{"compound": "La2IrSi", "space_group": "P21/m", "method": "r2SCAN", "interband contribution to ε2 at 0.5 eV": 49, "interband contribution to ε2 at 0.75 eV": 29, "interband contribution to ε2 at 1 eV": 25, "interband contribution to ε2 at 1.25 eV": 25, "interband contribution to ε2 at 1.5 eV": 21, "interband contribution to ε2 at 2 eV": 16}
{"compound": "Zr2CoCu", "space_group": "P4/mmm", "method": "r2SCAN", "interband contribution to ε2 at 3 eV": 15, "interband contribution to ε2 at 5 eV": 10}
{"compound": "PuOs₂Si₂", "space_group": "No. 139", "method": "r2SCAN", "interband contribution to ε2 at 0.5 eV": 24, "interband contribution to ε2 at 0.75 eV": 33, "interband contribution to ε2 at 1 eV": 35, "interband contribution to ε2 at 1.25 eV": 33, "interband contribution to ε2 at 1.5 eV": 24, "interband contribution to ε2 at 2 eV": 14}
{"compound": "Cu₆Ga₆Sn", "space_group": "No. 71", "method": "r2SCAN", "interband contribution to ε2 at 3 eV": 12, "interband contribution to ε2 at 5 eV": 5.9}